{"compound": "Ga1 Mg4 Ni1", "space_group": "I422", "method": "AM05", "average DOS within approximately ±0.2 eV of the Fermi level [states/eV per atom]": 0.384}
{"compound": "Ag1 Ru1 Sn1 Zn1", "space_group": "F-43m", "method": "r2SCAN", "calculated density [g/cc]": 10.05, "mean nearest-neighbor separation [Å]": 2.763, "a-axis length [Å]": 6.380, "average distance from the Ag site to its 8 nearest neighbors [Å]": 2.763}
{"compound": "MoIr2Al", "space_group": "P4/mmm", "method": "HSE06", "average DOS within approximately ±0.2 eV of the Fermi level [states/eV per atom]": 0.186, "mean Fermi velocity ⟨v_F⟩ [10⁵ m/s]": 10.37}
{"compound": "MgCd4SeTe4", "space_group": "R3m", "method": "PBEsol", "directionally averaged hole effective mass (harmonic mean) [m₀]": 0.192}
{"compound": "Cs1 K1 P2 Zn2", "space_group": "P-3m1", "method": "PBEsol", "remark": "without LO-TO splitting", "top zone-centre optical mode [cm^-1]": 321}
{"compound": "CaCd3ZnTe5", "space_group": "R3m", "method": "PBEsol", "remark": "without LO-TO splitting", "top zone-centre optical mode [cm^-1]": 224}
{"compound": "Ga1 In3 S2 Se2", "space_group": "R3m", "system": "-1.5% [11-20] uniaxial strain", "method": "HSE06+D3(BJ)", "remark": "without LO-TO splitting", "top zone-centre optical mode [cm^-1]": 305}
{"compound": "Ba2CuIn", "space_group": "Fm-3m", "method": "HSE06", "bulk modulus [GPa]": 22}
{"compound": "Cu3 Ni1 P6 Pd2", "space_group": "R-3", "method": "PET-OMat-S (machine-learned potential)", "aggregate shear-wave velocity V_S [km/s]": 2.076, "Debye temperature (elastic) [K]": 286.0}
{"compound": "Al4 P3 Sb1", "space_group": "Amm2", "system": "-2.4% [100] uniaxial strain", "method": "r2SCAN", "minimum optical phonon frequency ω_min at the Γ point (imaginary modes negative) [cm^-1]": 65.44, "lattice thermal conductivity at 300 K, averaged over x, y and z [W m-1 K-1]": 38.06, "orientation-averaged phonon thermal conductivity at 300 K for isotopically pure material [W m-1 K-1]": 38.67}
{"compound": "Br2 Cl1 In2 Rb1", "space_group": "I4/mmm", "system": "at the lattice parameters of KIn₂ClBr₂", "method": "HSE06", "minimum optical phonon frequency ω_min at the Γ point (imaginary modes negative) [cm^-1]": 17.31}
{"compound": "Ga1 In1 O7 Zn4", "space_group": "P6₃/mmc", "system": "(11-20)-plane biaxial strain: -1.2%", "method": "r2SCAN", "static k value": 10.1}
{"compound": "Ge1 In1 La1", "space_group": "C2/m", "method": "optB86b-vdW", "average DOS within approximately ±0.2 eV of the Fermi level [states/eV per atom]": 0.521}
{"compound": "O4 Sn1 Zr1", "space_group": "Cmmm", "method": "HSE06", "computed electronic band gap [eV]": 3.96}
{"compound": "Hf2 Se6 Ti1", "space_group": "P-3m1", "system": "at the lattice parameters of Hf₂TiS₆", "method": "rVV10", "computed electronic band gap [eV]": 0.00}
{"compound": "Ga1 N5 Sc2 Y2", "space_group": "Immm", "method": "PET-OMAD-S (machine-learned potential)", "formation energy from the elements [eV/atom]": -1.50}
{"compound": "Pt1 Ti1 Zn1", "space_group": "P4/nmm", "method": "PBEsol", "ρλ product along [001] [10⁻¹⁶ Ω m²]": 14.28}
{"compound": "Fe1 Pt2 Zr1", "space_group": "C2/m", "method": "HSE06", "computed electronic band gap [eV]": 0.00}
{"compound": "Al4 Cd1 Ru3", "space_group": "Pmmm", "method": "TM", "remark": "doubtful: it includes the strain energy of another functional's geometry", "formation energy from the elements [eV/atom]": -0.46}
{"compound": "Ti2Ge5C7", "space_group": "R3m", "method": "PBEsol", "static k value": 16.4}
{"compound": "Al1 As3 Ga1 In1", "space_group": "Cm", "method": "r2SCAN", "m_e* [m₀]": 0.07}
{"compound": "ε-Ti2N", "space_group": "P42/mnm", "method": "PBEsol+DMFT", "largest persistent d-electron local moment in the paramagnet [μB]": 0.098, "maximum short-time (τ = 0) d-shell moment [μB]": 1.562, "quasiparticle mass renormalisation": 1.185}
{"compound": "Nb1 Rh3", "space_group": "Pm-3m", "method": "SCAN", "average DOS within approximately ±0.2 eV of the Fermi level [states/eV per atom]": 0.487, "mean Fermi velocity ⟨v_F⟩ [10⁵ m/s]": 5.689}
{"compound": "Au1 La1 Pt1 Zn1", "space_group": "R3m", "method": "PBEsol", "volume [Å3/atom]": 20.8}